DFT results

initially bare GaAs(110), after adsorbing 5.9 H per nm², 1.35 nm² cell; r2SCAN+rVV10 (remark: from a provisional projection); mean H-Ga ICOHP (added H bonded to 1 Ga): -5.88 eV; mean H-Ga bond order ICOBI (added H bonded to 1 Ga): 0.91